Calculated properties

With r²SCAN+U+rVV10, we obtain for Fe<sub>2</sub>(C<sub>2</sub>O<sub>4</sub>)(HPO<sub>4</sub>)<sub>2</sub>·2H<sub>2</sub>O (space group P-1) a Fe a-axis RMS displacement at 298 K of 0.091 Å, a u<sub>rms</sub>(Fe) along b at 298 K of 0.089 Å, a u<sub>rms</sub>,∥c(Fe, 298 K) of 0.088 Å, a H a-axis RMS displacement at 298 K of 0.169 Å, a u<sub>rms</sub>(H) along b at 298 K of 0.164 Å and a u<sub>rms</sub>,∥c(H, 298 K) of 0.172 Å.

Calculations on CsHg<sub>2</sub>Br<sub>5</sub> (space group P2<sub>1</sub>/m) with HSE06 yield an electronic part of the relative permittivity (ε<sub>el</sub>) of 3.76, a refractive index of 1.94, a birefringence of 0.206, a below-bandgap Fresnel reflectance of 0.102 and an α<sub>e</sub> of 30.8 Å³ per formula unit.